SiC (space group F-43m), coherent twin boundary on (111), a rotation twin, with 2×10²⁰ free electrons per cm³ | PBEsol on r2SCAN geometries (remark: not checked against measurements) | fault energy per unit area: -6.5 mJ/m²
hydrolytic Si–N scission by liquid H2O in a Si(NH$_{2}$)$_{2}$F-NHSiH$_{3}$ cluster representing silicon nitride, no further explicit waters, etchant at 1 mol/L, associative path | ωB97M-V/SMD//B3LYP-D4 (remark: this method missed its lab check) | Gibbs energy change ΔG for forming the prereaction complex from the separated reactants at 25 °C: 10.2 kJ mol⁻¹ | ΔG at 25 °C from the separated reactants to the first transition state (Si–O bond formation with hydrogen transfer): 87.3 kJ mol⁻¹ | Gibbs free energy of the first intermediate (adduct) relative to the separated reactants at 25 °C: -31.0 kJ mol⁻¹ | Gibbs free energy of the second transition state (H transfer) relative to the separated reactants at 25 °C: 85.7 kJ mol⁻¹ | ΔG of the second intermediate vs. separated reactants (adduct, 25 °C): 33.7 kJ mol⁻¹ | G(TS3, Si-N breaking) − ΣG(isolated reactants) at 25 °C: 38.8 kJ mol⁻¹